DFT results

Q: What does optB86b-vdW on r2SCAN geometries give for the Zn_Si defect in cobalt disilicide (space group Fm-3m, No. 225) (remark: not checked against measurements)?
A: The solution energy (against bulk Zn and bulk Si) is 1.20 eV.

Q: What does DFT (r2SCAN) give for the Ir_i defect in zirconium (space group P6_3/mmc, No. 194) (remark: not checked against measurements)?
A: The solution energy (against bulk Ir) is 0.09 eV.

Q: What does HSE06 on r2SCAN geometries give for W interstitial in hydrogenated amorphous silicon carbonitride (a-SiCN:H, 21 at.% H) (q = +3, EF = Eg/2 above the VBM, average of the lowest-energy sites of all cells) (remark: not checked against measurements; the glass is a bond-switching model; the guest binds to a flaw of the glass in some cells; the glass settled further in some cells)?
A: The solution energy (against a free W atom) is -3.18 eV.

Task: estimate the PBEsol on r2SCAN geometries result for Pd interstitial in a-Ni55W45 (relaxed from the largest voids, site-averaged) (remark: not checked against measurements; a learned potential made the glass).
Answer: solution energy (against bulk Pd) -0.03 eV